1. Ca3TeO6 [R-3]: r²SCAN+rVV10, without spin-orbit coupling, averaged at 300 K, over all directions ⟨m_h*⟩ 3.96 m_e
2. DyBi2O4Cl [P4/mmm]: r2SCAN meta-GGA (remark: 4f moments left out) magnetic moment 0.0 μB/atom